Calculated properties

We ran N12 on La4Ni3Pt3Mn2Si8 (C2) (remark: doubtful: it includes the strain energy of another functional's geometry) and found that its energy relative to the composition-weighted average of La<sub>2</sub>Ni<sub>3</sub>MnSi<sub>4</sub> and La<sub>2</sub>Pt<sub>3</sub>MnSi<sub>4</sub> in their P-4m2 forms is -3.107 meV/atom.